First-principles data

[r²SCAN+SOC] lutetium mononitride [No. 225] (remark: The undoped crystal's own electrons and holes change the coefficient by 10 μV/K or more up to 10¹⁹ per cm³ at 300 K, up to 10²⁰ at 600 K and up to 10²⁰ at 900 K, and the second set's often at heavier doping and lower temperature too. Those values, of which some even have their sign reversed, hang on the gap, and on giving electrons and holes the same relaxation time. r2SCAN usually makes a gap too narrow): 300 K conductivity-to-relaxation-time ratio (undoped) = 0.15 ×10¹⁸ per Ω m s, 600 K conductivity-to-relaxation-time ratio (undoped) = 1.9 ×10¹⁸ per Ω m s, 900 K conductivity-to-relaxation-time ratio (undoped) = 5.4 ×10¹⁸ per Ω m s
[r²SCAN+SOC] K2NiAs2 [Cmcm] (remark: The undoped crystal's own electrons and holes change the coefficient by 10 μV/K or more up to 10¹⁸ per cm³ at 300 K, up to 10²⁰ at 600 K and up to 10²⁰ at 900 K, and the second set's often at heavier doping and lower temperature too. Those values, of which some even have their sign reversed, hang on the gap, and on giving electrons and holes the same relaxation time. r2SCAN usually makes a gap too narrow. HSE06 gives these bands a gap of 1.41 eV): intrinsic σ/τ along c at 300 K = 0.014 ×10¹⁸ per Ω m s, intrinsic σ/τ along c at 600 K = 0.86 ×10¹⁸ per Ω m s, intrinsic σ/τ along c at 900 K = 3.9 ×10¹⁸ per Ω m s
[r²SCAN+SOC] CuInHfS4 [No. 74] (remark: The undoped crystal's own electrons and holes change the coefficient by 10 μV/K or more up to 10¹⁸ per cm³ at 600 K and up to 10¹⁹ at 900 K, and the second set's often at heavier doping and lower temperature too. Those values, of which some even have their sign reversed, hang on the gap, and on giving electrons and holes the same relaxation time. r2SCAN usually makes a gap too narrow. HSE06 gives these bands a gap of 1.29 eV): 300 K conductivity-to-relaxation-time ratio (undoped) = 4e-05 ×10¹⁸ per Ω m s, 600 K conductivity-to-relaxation-time ratio (undoped) = 0.027 ×10¹⁸ per Ω m s, 900 K conductivity-to-relaxation-time ratio (undoped) = 0.31 ×10¹⁸ per Ω m s
[r²SCAN+SOC] tantalum dioxide [No. 88] (remark: The undoped crystal's own electrons and holes change the coefficient by 10 μV/K or more up to 10¹⁸ per cm³ at 300 K, up to 10²⁰ at 600 K and up to 10²⁰ at 900 K, and the second set's often at heavier doping and lower temperature too. Those values, of which some even have their sign reversed, hang on the gap, and on giving electrons and holes the same relaxation time. r2SCAN usually makes a gap too narrow. HSE06 gives these bands a gap of 1.07 eV): 300 K conductivity-to-relaxation-time ratio (undoped) = 0.0026 ×10¹⁸ per Ω m s, 600 K conductivity-to-relaxation-time ratio (undoped) = 0.30 ×10¹⁸ per Ω m s, 900 K conductivity-to-relaxation-time ratio (undoped) = 1.8 ×10¹⁸ per Ω m s
[HSE06+SOC] Ba2ZnN2 [No. 139]: σaa/τ at zero doping and T = 600 K = 5.4e-05 ×10¹⁸ per Ω m s, σaa/τ at zero doping and T = 900 K = 0.0059 ×10¹⁸ per Ω m s, intrinsic σ/τ along c at 600 K = 7.5e-05 ×10¹⁸ per Ω m s, intrinsic σ/τ along c at 900 K = 0.0083 ×10¹⁸ per Ω m s
[r²SCAN+SOC] niobium sesquioxide [No. 15] (remark: The undoped crystal's own electrons and holes change the coefficient by 10 μV/K or more up to 10²¹ per cm³ at 300 K, up to 10²¹ at 600 K and up to 10²¹ at 900 K, and the second set's often at heavier doping and lower temperature too. Those values, of which some even have their sign reversed, hang on the overlap, and on giving electrons and holes the same relaxation time. r2SCAN can close a real gap. HSE06 gives these bands no gap): undoped electrical conductivity over relaxation time along the best-conducting direction at 300 K = 150 ×10¹⁸ per Ω m s, undoped electrical conductivity over relaxation time along the best-conducting direction at 600 K = 150 ×10¹⁸ per Ω m s, undoped electrical conductivity over relaxation time along the best-conducting direction at 900 K = 150 ×10¹⁸ per Ω m s, undoped electrical conductivity over relaxation time along the second principal axis at 300 K = 43 ×10¹⁸ per Ω m s, undoped electrical conductivity over relaxation time along the second principal axis at 600 K = 43 ×10¹⁸ per Ω m s, undoped electrical conductivity over relaxation time along the second principal axis at 900 K = 44 ×10¹⁸ per Ω m s
[r²SCAN+SOC] SnO [Cmce]: 900 K conductivity-to-relaxation-time ratio (undoped) = 0.00047 ×10¹⁸ per Ω m s
[r²SCAN+SOC] Zr3Ni3Sb4 [No. 220] (remark: The undoped crystal's own electrons and holes change the coefficient by 10 μV/K or more up to 10¹⁹ per cm³ at 600 K and up to 10²⁰ at 900 K, and the second set's often at heavier doping and lower temperature too. Those values, of which some even have their sign reversed, hang on the gap, and on giving electrons and holes the same relaxation time. HSE06 gives these bands a gap of 0.55 eV): 300 K conductivity-to-relaxation-time ratio (undoped) = 0.00035 ×10¹⁸ per Ω m s, 600 K conductivity-to-relaxation-time ratio (undoped) = 0.11 ×10¹⁸ per Ω m s, 900 K conductivity-to-relaxation-time ratio (undoped) = 0.83 ×10¹⁸ per Ω m s
[r²SCAN+SOC] Bi3In5S12 [No. 12]: undoped electrical conductivity over relaxation time along the best-conducting direction at 900 K = 0.0014 ×10¹⁸ per Ω m s, undoped electrical conductivity over relaxation time along the second principal axis at 900 K = 0.00025 ×10¹⁸ per Ω m s, intrinsic conductivity per relaxation time σ/τ at 900 K along the least conductive axis = 9.6e-05 ×10¹⁸ per Ω m s
[r²SCAN+SOC] Pd(SO4)2 [C2/m] (remark: The undoped crystal's own electrons and holes change the coefficient by 10 μV/K or more up to 10¹⁸ per cm³ at 900 K, and the second set's often at heavier doping and lower temperature too. Those values hang on the gap, and on giving electrons and holes the same relaxation time. r2SCAN usually makes a gap too narrow. HSE06 gives these bands a gap of 2.83 eV; The holes are so heavy that they may hop rather than move in bands, which the calculation assumes): 900 K conductivity-to-relaxation-time ratio (undoped) = 0.00053 ×10¹⁸ per Ω m s
[HSE06+SOC] La2PtO4 [No. 64]: σaa/τ at zero doping and T = 900 K = 1.9e-06 ×10¹⁸ per Ω m s, intrinsic b-axis conductivity normalised by the relaxation time τ at 900 K = 0.00040 ×10¹⁸ per Ω m s, intrinsic σ/τ along c at 900 K = 0.00040 ×10¹⁸ per Ω m s
[HSE06+SOC] NbSeCl3 [No. 13]: 900 K conductivity-to-relaxation-time ratio (undoped) = 6.9e-05 ×10¹⁸ per Ω m s
[r²SCAN+SOC] YAgMgTe3 [No. 11] (remark: The undoped crystal's own electrons and holes change the coefficient by 10 μV/K or more up to 10¹⁸ per cm³ at 600 K and up to 10¹⁹ at 900 K, and the second set's often at heavier doping and lower temperature too. Those values, of which some even have their sign reversed, hang on the gap, and on giving electrons and holes the same relaxation time. r2SCAN usually makes a gap too narrow. HSE06 gives these bands a gap of 0.89 eV): intrinsic conductivity per relaxation time σ/τ at 300 K along the least conductive axis = 3.7e-06 ×10¹⁸ per Ω m s, intrinsic conductivity per relaxation time σ/τ at 600 K along the least conductive axis = 0.0037 ×10¹⁸ per Ω m s, intrinsic conductivity per relaxation time σ/τ at 900 K along the least conductive axis = 0.047 ×10¹⁸ per Ω m s
[HSE06+SOC] Sr6GaN5 [P63/mcm]: σaa/τ at zero doping and T = 900 K = 0.0075 ×10¹⁸ per Ω m s, intrinsic σ/τ along c at 900 K = 0.0090 ×10¹⁸ per Ω m s
[r²SCAN+SOC] Ag3Sc(AsO4)2 [No. 12] (remark: The undoped crystal's own electrons and holes change the coefficient by 10 μV/K or more up to 10¹⁸ per cm³ at 900 K, and the second set's often at heavier doping and lower temperature too. Those values hang on the gap, and on giving electrons and holes the same relaxation time. r2SCAN usually makes a gap too narrow. HSE06 gives these bands a gap of 2.61 eV; The holes are so heavy that they may hop rather than move in bands, which the calculation assumes): 900 K conductivity-to-relaxation-time ratio (undoped) = 0.0027 ×10¹⁸ per Ω m s
[HSE06+SOC] YCuZnAs2 [No. 156]: σaa/τ at zero doping and T = 300 K = 0.0014 ×10¹⁸ per Ω m s, σaa/τ at zero doping and T = 600 K = 0.16 ×10¹⁸ per Ω m s, σaa/τ at zero doping and T = 900 K = 1.0 ×10¹⁸ per Ω m s, intrinsic σ/τ along c at 300 K = 0.00084 ×10¹⁸ per Ω m s, intrinsic σ/τ along c at 600 K = 0.10 ×10¹⁸ per Ω m s, intrinsic σ/τ along c at 900 K = 0.70 ×10¹⁸ per Ω m s
[r²SCAN+SOC] Y4Te3S4 [C2/m]: 900 K conductivity-to-relaxation-time ratio (undoped) = 0.0011 ×10¹⁸ per Ω m s
[r²SCAN+SOC] Ga2SiTe [I-42d] (remark: The undoped crystal's own electrons and holes change the coefficient by 10 μV/K or more up to 10¹⁸ per cm³ at 900 K, and the second set's often at heavier doping and lower temperature too. Those values hang on the gap, and on giving electrons and holes the same relaxation time. r2SCAN usually makes a gap too narrow. HSE06 gives these bands a gap of 1.28 eV): σaa/τ at zero doping and T = 600 K = 0.00079 ×10¹⁸ per Ω m s, σaa/τ at zero doping and T = 900 K = 0.037 ×10¹⁸ per Ω m s, intrinsic σ/τ along c at 600 K = 0.00054 ×10¹⁸ per Ω m s, intrinsic σ/τ along c at 900 K = 0.027 ×10¹⁸ per Ω m s
[HSE06+SOC] SrAgScS3 [No. 11]: undoped electrical conductivity over relaxation time along the best-conducting direction at 900 K = 0.00050 ×10¹⁸ per Ω m s, undoped electrical conductivity over relaxation time along the second principal axis at 900 K = 0.00027 ×10¹⁸ per Ω m s, intrinsic conductivity per relaxation time σ/τ at 900 K along the least conductive axis = 4.7e-05 ×10¹⁸ per Ω m s
[r²SCAN+SOC] WMo2S6 [No. 156] (remark: The undoped crystal's own electrons and holes change the coefficient by 10 μV/K or more up to 10¹⁸ per cm³ at 900 K, and the second set's often at heavier doping and lower temperature too. Those values hang on the gap, and on giving electrons and holes the same relaxation time. r2SCAN usually makes a gap too narrow. HSE06 gives these bands a gap of 1.45 eV): σaa/τ at zero doping and T = 600 K = 0.00035 ×10¹⁸ per Ω m s, σaa/τ at zero doping and T = 900 K = 0.019 ×10¹⁸ per Ω m s
[HSE06+SOC] CdSnAsP [No. 9]: 600 K conductivity-to-relaxation-time ratio (undoped) = 0.0019 ×10¹⁸ per Ω m s, 900 K conductivity-to-relaxation-time ratio (undoped) = 0.042 ×10¹⁸ per Ω m s
[r²SCAN+SOC] BaCaTe2 [No. 166]: 900 K conductivity-to-relaxation-time ratio (undoped) = 0.00046 ×10¹⁸ per Ω m s
[r²SCAN+SOC] tin diiodide [No. 12]: undoped electrical conductivity over relaxation time along the best-conducting direction at 900 K = 0.00024 ×10¹⁸ per Ω m s, undoped electrical conductivity over relaxation time along the second principal axis at 900 K = 0.00012 ×10¹⁸ per Ω m s, intrinsic conductivity per relaxation time σ/τ at 900 K along the least conductive axis = 0.00011 ×10¹⁸ per Ω m s
[r²SCAN+SOC] PdSiSe3 [No. 12] (remark: The undoped crystal's own electrons and holes change the coefficient by 10 μV/K or more up to 10¹⁸ per cm³ at 900 K, and the second set's often at heavier doping and lower temperature too. Those values hang on the gap, and on giving electrons and holes the same relaxation time. r2SCAN usually makes a gap too narrow. HSE06 gives these bands a gap of 1.82 eV): undoped electrical conductivity over relaxation time along the best-conducting direction at 600 K = 0.00021 ×10¹⁸ per Ω m s, undoped electrical conductivity over relaxation time along the best-conducting direction at 900 K = 0.018 ×10¹⁸ per Ω m s, undoped electrical conductivity over relaxation time along the second principal axis at 600 K = 0.00020 ×10¹⁸ per Ω m s, undoped electrical conductivity over relaxation time along the second principal axis at 900 K = 0.013 ×10¹⁸ per Ω m s, intrinsic conductivity per relaxation time σ/τ at 600 K along the least conductive axis = 5.8e-05 ×10¹⁸ per Ω m s, intrinsic conductivity per relaxation time σ/τ at 900 K along the least conductive axis = 0.0039 ×10¹⁸ per Ω m s